Simulation summary

Cs2WO4 (cesium tungstate) (Pnma, #62) was studied in DFT-HSE06, where its enthalpy of formation equals -2.2 eV atom⁻¹.
Within DFT-r2SCAN, IrOsSc2 (Fm-3m, #225) is found to have a total magnetic moment per atom of 0.0 μ_B/atom.
Within DFT-r2SCAN, the Pb3Y5(0001) surface (P6_3/mcm, #193) is found to have a surface energy of 1.0 J/m^2.
CoNdCaO4 (I4mm, #107) was studied in r2SCAN+U, where its enthalpy of formation equals -2.7 eV atom⁻¹.
Within r2SCAN+rVV10, the (21-31) surface of Ta8Ir (R-3) is found to have a surface energy of 3.2 J/m^2.
Within r2SCAN+DMFT at 600 K with a fixed double counting, Co8TaTi3 (R3m, #160) is found to have a change in resistivity ρ on lowering the assumed scattering rate from Γ to Γ/10 of 78 %.
Within r2SCAN+rVV10, Ga4CdSb4S (R3m, #160) is found to have a Debye-averaged speed of sound of 2.63 km s⁻¹, a maximum speed of sound in any direction of 4.55 km s⁻¹, a lowest elastic wave velocity along any direction of 1.94 km s⁻¹, a polycrystalline acoustic impedance of 23.0 MRayl and a Cahill–Watson–Pohl κ_L,min at T = 300 K of 0.52 W/(m K).
Within DFT-r2SCAN, NbNiP2 (Pnma) is found to have a total magnetic moment per atom of 0.0 μ_B/atom.
AlCdSbS (R3m, #160) was studied in Meep, on r2SCAN+rVV10 with the gap of HSE06, where its metalens zone efficiency at 633 nm equals 65.4 %.
Al2Co3Fe (P4/mmm, #123) was studied in DFT-r2SCAN, where its enthalpy of formation equals -0.4 eV atom⁻¹.
the Cu6CaGe2(001) surface (P4/mmm, #123) was studied in DFT-r2SCAN, where its workfunction equals 2.6 eV.
Cu2Sr3O5 (Immm, #71) was studied in r2SCAN+U, where its MFP above which phonons contribute half of κ_L at 300 K from the Boltzmann transport equation with r²SCAN+U equals 27.4 nm and its Γ_4ph/Γ_total of heat-carrying phonons at 300 K (r2SCAN+U, BTE) equals 4.8 %.
Co(C6H6O2N4S)2(NO3)2 (P-1, #2) was studied in DFT-r2SCAN, where its calculated bandgap energy equals 1.7 eV.
Heusler GaHfCo2 was studied in DFT-r2SCAN, where its density equals 11.14 g/cc, its energy relative to competing phases equals -72 meV/atom, its atomization energy per atom equals 5.12 eV atom⁻¹ and its N(E_F) equals 0.24 per eV per atom.
the IrLi3(031) surface (Pnma, #62) was studied in DFT-r2SCAN, where its workfunction equals 2.6 eV.
Within DFT-r2SCAN, ScCuBaS3 (Cmcm, #63) is found to have a compression modulus of 65 GPa.